When neutral antisite Ni on the Ge sublattice in tetragonal SrNiSn2Ge (I4mm) (25 atoms per supercell) is calculated with HSE, the average DOS within approximately ±0.4 eV of the Fermi level is 0.325 states/eV per atom. When Hf replacing Zr (site 2 of 3) in trigonal Zr3S2Te4 (P3m1) (substituted fraction x = 1/12) is calculated with r²SCAN+D3(BJ)-ATM (remark: doubtful), the average DOS within approximately ±0.4 eV of the Fermi level is 0.194 states/eV per atom. When a neutral P-on-Fe antisite in CaFeIrP2 (I-4m2) (25-atom cell) is calculated with LDA, the average DOS within approximately ±0.4 eV of the Fermi level is 0.508 states/eV per atom. We ran GGA-PBEsol on a neutral Ag vacancy in tetragonal AgAl2Te4 (P-42m) (28 atoms per supercell) and found that its average DOS within approximately ±0.4 eV of the Fermi level is 0.216 states/eV per atom. We ran r²SCAN+rVV10 on TaWSSe3 (P-6m2) and found that its average DOS within approximately ±0.4 eV of the Fermi level is 0.380 states/eV per atom. When tetragonal Ni5Au4 (I4/mmm) is calculated with r²SCAN (remark: doubtful), the average DOS within approximately ±0.4 eV of the Fermi level is 1.054 states/eV per atom. When orthorhombic Rh2Sb (Pnma) is calculated with HSE, the average DOS within approximately ±0.4 eV of the Fermi level is 0.484 states/eV per atom. When neutral antisite As on the Ni sublattice in tetragonal SrNi4SbAs2 (P4/mmm) (32 atoms per supercell) is calculated with HSE, the average DOS within approximately ±0.4 eV of the Fermi level is 0.397 states/eV per atom. We ran OFR2 on orthorhombic Sr2CaAu (Cmcm) and found that its average DOS within approximately ±0.4 eV of the Fermi level is 0.946 states/eV per atom. We ran r²SCAN on Sc substituting for Zr (site 2 of 2) in Zr4Ti2NbN7 (R-3m) (8.33% Sc) and found that its average DOS within approximately ±0.4 eV of the Fermi level is 0.361 states/eV per atom. When rhombohedral Ba2Mg3Al (R-3m) is calculated with HSE, the average DOS within approximately ±0.4 eV of the Fermi level is 0.653 states/eV per atom. When Au replacing Pd (next to 3 Ca and 6 In) in trigonal CaPdIn (P31m) (substituted fraction x = 1/9) is calculated with r²SCAN, the average DOS within approximately ±0.4 eV of the Fermi level is 0.463 states/eV per atom. When Li replacing Cu (site 1 of 3) in rhombohedral CoCu5Sn6 (R-3) (substituted fraction x = 1/20) is calculated with r²SCAN+rVV10, the average DOS within approximately ±0.4 eV of the Fermi level is 0.428 states/eV per atom. When hexagonal ordered ScTe0.5Se0.5 (11-20) (P63/mmc) (film 7.8 angstroms in thickness) is calculated with HSE, the average DOS within approximately ±0.4 eV of the Fermi level is 0.536 states/eV per atom. When Li replacing Au (site 1 of 3) in orthorhombic Sr2MgAu4In3 (C222) (substituted fraction x = 1/12) is calculated with GGA-PBEsol, the average DOS within approximately ±0.4 eV of the Fermi level is 0.501 states/eV per atom. We ran SOGGA11 on RhSi2 (C2/m) and found that its average DOS within approximately ±0.4 eV of the Fermi level is 0.281 states/eV per atom.